Computed values

PBE0@PBE gives Ge2SiN4 (P21/m) ([001] axis strained by +3%, remaining dimensions unchanged) a calculated energy gap of 4.5 eV. rigid-ion Morse (force field) predicts that MgZn2O3 (Imm2) ((001) biaxial strain, ε = +1.6%) has a mean atomic volume of 12 Å^3/atom. DFT (PBEsol) predicts that MgZnSnO4 (Imma) has a longest Zn bond length in the first coordination shell of 2.106 Å. DFT (PBEsol) predicts that NiCu3Al4 (Pmmm) (+3.6% uniaxial strain along [100], other dimensions held) (remark: doubtful) has an elastic strain energy of 8.539 meV/atom.